Task: estimate the DFT-r2SCAN result for Mg3HfTi2Pd6 (Cmmm).
Answer: density of states within about 0.4 eV of the Fermi level 0.746 states/eV per atom

Task: estimate the HSE06+D3 result for C8H8O2Te2 (P-1).
Answer: calculated smallest direct gap 1.281 eV

Task: estimate the DFT-HSE06 result for Ge5C3 (P-4m2).
Answer: calculated band gap 0.00 eV

Q: What does PET-OMat-S (machine-learned potential) give for Sr3SnSe (Pm-3m)?
A: The bulk modulus is 26 GPa.

Task: estimate the DFT-HSE06 result for sodium tin trichloride (Pm).
Answer: calculated smallest direct gap 4.365 eV

Task: estimate the DFT-r2SCAN result for AgCNS (C2/c) (-3% uniaxial strain along [100]).
Answer: hole mass (harmonic mean over directions) 1.421 m_e, energy relative to the unstrained cell 0.530 meV/atom and uniaxial stress, positive in tension -0.271 GPa

Q: What does DFT-r2SCAN give for Ca2LaNbO6 (P21/c)?
A: The formation energy is -3.35 eV per atom.

Task: estimate the PBEsol+SOC result for CoPtNi2 (P4/mmm).
Answer: net magnetic moment 0.87 μB per atom

Q: What does DFT-PBEsol give for MnFe4PdPt2 (Pmmm)?
A: The density is 12.25 g/cm³, the mean distance to the nearest neighbour is 2.618 Å, the lattice constant a is 3.795 Å, the lattice constant b is 5.244 Å, the lattice constant c is 5.280 Å and the mean distance from the Pt site to its 12 nearest neighbours is 2.650 Å.

Q: What does vdW-DF-cx give for Ba2TcSe4 (I4/mmm) (+1.2% biaxial strain in the (100) plane)?
A: The calculated band gap is 0.00 eV.

Q: What does SevenNet-l3i5 (machine-learned potential) give for NaLaHf2O6 (P4/mmm)?
A: The volume is 13.8 Å³ per atom.

Task: estimate the DFT-r2SCAN result for TiCuGa2 (Cmcm) (on the lattice of ScCuGa2).
Answer: elastic Debye temperature 326.7 K

Task: estimate the PET-OMat-S (machine-learned potential) result for LuNiC2 (P4/nmm).
Answer: volume 11.0 Å³ per atom

Task: estimate the DFT-r2SCAN result for YLuN2 (P-3m1) (at 16 GPa).
Answer: volume 13.0 Å³ per atom

Task: estimate the DFT-HSE06 result for Ga2O3 (Pnma) (remark: doubtful: a label or description may not fit the structure that was computed).
Answer: density 5.077 g/cm³
As measured, Ga2O3 (alpha, R-3c) has a density of 6.44 g/cm³.

Q: What does DFT-PBEsol give for Y2ZrIr3 (P4/mmm) (-2% biaxial strain in the (001) plane) (remark: doubtful)?
A: The density of states within about 0.2 eV of the Fermi level is 0.398 states/eV per atom and the energy relative to the unstrained cell is 12.88 meV/atom.

Task: estimate the DFT-r2SCAN result for SrMgSn2Se4 (Cmmm).
Answer: reflectance at 589 nm 48.70 %, refractive index at 589 nm 3.900, extinction coefficient at 589 nm 2.529, refractive index at 193 nm 1.556 and extinction coefficient at 193 nm 1.834

Task: estimate the DFT-PBEsol result for MoWSb3 (Cm) (at 4 GPa).
Answer: volume 20.1 Å³ per atom

Task: estimate the DFT-PBEsol result for CaSnC2O6 (R-3).
Answer: formation energy -1.86 eV per atom

Task: estimate the vdW-DF-cx result for GaAl6NAs6 (Cm) (on the lattice of GaAl6NP6).
Answer: calculated smallest direct gap 0.458 eV

Task: estimate the rVV10 result for NbHfPt2Te8 (C2/m).
Answer: bulk modulus 40 GPa

Task: estimate the r2SCAN+rVV10 result for In2Te2S3 (C2/m).
Answer: volume 28.2 Å³ per atom

Task: estimate the DFT-r2SCAN result for C7H5P (Pc) (remark: doubtful: it includes the strain energy of another functional's geometry).
Answer: formation energy 0.19 eV per atom

Q: What does DFT-PBEsol give for Fe3Pt2 (P63/mmc)?
A: The density of states within about 0.2 eV of the Fermi level is 0.974 states/eV per atom, the spin polarisation near the Fermi level is -80.95 % and the largest spin moment on one atom is 3.158 μB.